Ca2PtP (Amm2), (010) surface, 6.4 Å film by HSE06 => work function Φ 3.51 eV